DFT results

Ba4TiNb9O18 in P4/mmm
functional: DFT-r2SCAN
bulk modulus B_0: 194 GPa

Lu3CO2 in No. 15
functional: anisotropic Eliashberg theory in r²SCAN
anisotropic Eliashberg T_c (r2SCAN): 0.1 K

LaAuCd in No. 189
functional: DFT-PBEsol
formation energy: -0.66 eV atom⁻¹

Pr4N3 in R-3m, (01-18) surface
functional: DFT-PBEsol
specific surface energy: 0.86 J m⁻²